Computed values

Within HSE06 on r2SCAN geometries, an O atom (bonded to 2 In and 2 Ga; 3.29 Å from the defect) at an O vacancy holding two H (charge +2; as one H on metal and a hydroxyl; the missing O was bonded to 1 In and 2 Ga; nearest metals Ga at 1.8 Å, In at 2.1 Å, Ga at 2.2 Å, In at 3.3 Å and Ga at 3.6 Å) in a-In-Ga-O (cation ratio In:Ga = 1:2) (remark: such values missed their lab check; a learned potential made the glass; the structure isn't a minimum in HSE06) is found to have a C_Q (e²qQ/h) of ¹⁷O of -1.71 MHz. full-Heusler LiRhGa₂ was studied in DFT-PBEsol (remark: not checked against measurements), where its squared intraband plasma frequency in energy units, ħ²ω_p² equals 55.3 eV². Within RPBE//rev-vdW-DF2, the reaction Mo(NH)F* → MoNF* + H* on Mo/N-terminated β-Mo2N(001) is found to have an intrinsic activation energy of the surface step, from the adsorbed reactant of 1.17 eV. Lu,Nb-codoped polar orthorhombic HfO₂ (Pca2₁) with 6.25% Lu and 6.25% Nb on the cation sites (cell and ions relaxed to zero stress, single Hf₂₈Lu₂Nb₂O₆₄ SQS cell) was studied in DFT-r2SCAN (remark: not checked against measurements), where its K_VRH equals 213 GPa and its GH equals 114 GPa. The N_C–P_C center in 4H-silicon carbide (4H polytype, charge 0, on the C site with 4 Si at 1.89 Å and the C site with 4 Si at 1.88 to 1.90 Å, atom: P with 4 Si at 2.15 to 2.29 Å, part of the defect) was studied in r2SCAN ΔSCF (remark: such values missed their lab check, which had only other elements), where its P 2p XPS chemical shift vs. P on the Si site (q = +1) equals -3.73 eV, its initial-state component of the P 2p XPS chemical shift, referenced to phosphorus substituting for silicon in the +1 charge state equals -3.58 eV and its final-state relaxation contribution to the P 2p BE shift (reference: P on the Si sublattice at charge +1) equals -0.15 eV. The Co_Cu defect in copper was studied in RPBE (remark: the same calculation in PBEsol missed its lab check), where its Ω_rel equals -0.9 Å³, its strain derivative of the formation energy under tensile biaxial strain in the (111) plane equals 9 meV/% and its formation energy change per unit tensile strain under [100] uniaxial stress equals 1 meV/%. orthorhombic (oIII, Pca2_1) Hf₀.₅Zr₀.₅O₂ with 1.56% of its oxygen sites left vacant without charge compensation (cell and ions relaxed to zero stress, single Hf₁₆Zr₁₆O₆₃ SQS cell) was studied in DFT (LDA) (remark: not checked against measurements), where its K_VRH equals 226 GPa and its GH equals 113 GPa. Within r2SCAN + Boltzmann transport with a constant relaxation time, orthorhombic ZrNbP (Pnma) (r2SCAN-relaxed structure, b < a < c) (remark: this method missed its lab check on Hall coefficients for a constant mean free path) is found to have a low-field ordinary Hall constant at 295 K for a field applied along the a direction (positive if hole-like) of -2.86 ×10⁻¹⁰ m³/C, an ordinary Hall coefficient R0 at 295 K in a weak field parallel to b (negative for electron-like carriers) of -6.99 ×10⁻¹⁰ m³/C, a normal Hall coefficient at 295 K in a weak magnetic field parallel to c (negative for n-type conduction) of -8.26 ×10⁻¹⁰ m³/C and an ordinary RH at 295 K (low-field limit, directional average, negative if electron-like) of -6.03 ×10⁻¹⁰ m³/C.